compound & symmetry & system & method & result \\
\hline
tetragonal RuNiAl$_2$ & P4/mmm & (001) in-plane biaxial strain of -2% & GGA-PBE & N(E) within ~0.2 eV of E$_F$ 0.347 states/eV per atom; average Fermi velocity 5.399 10⁵ m/s \\
trigonal HfTiSe$_2$Te$_2$ & P3m1 & (0001) in-plane biaxial strain of -1.5% & LDA & N(E) within ~0.2 eV of E$_F$ 0.326 states/eV per atom \\
hexagonal BaAs$_2$ & P6/mmm & - & GGA-PBE & N(E) within ~0.2 eV of E$_F$ 0.526 states/eV per atom \\
Ni2GeSi & P21/m & -1.2% uniaxial strain along [100] & GGA-PBEsol & N(E) within ~0.2 eV of E$_F$ 0.286 states/eV per atom; uniaxial stress (+ tensile, − compressive) -1.972 GPa \\
monoclinic ordered NiGe$_{0.25}$Si$_{0.75}$ & Pm & [100], [001] shear strain component = +1.5% & GGA-PBEsol & N(E) within ~0.2 eV of E$_F$ 0.301 states/eV per atom \\
monoclinic NbPtS$_4$ & C2/m & at p = 1 GPa & r2SCAN+rVV10 & N(E) within ~0.2 eV of E$_F$ 0.594 states/eV per atom \\
orthorhombic PtPdSi$_2$ & Pmc2$_1$ & - & AM05 & N(E) within ~0.2 eV of E$_F$ 0.241 states/eV per atom \\
CuIn2GeO6 & P-6m2 & - & r²SCAN & N(E) within ~0.2 eV of E$_F$ 0.080 states/eV per atom; spin polarization near E$_F$ -48.27 %; largest local magnetic moment (spin contribution) 0.734 Bohr magnetons \\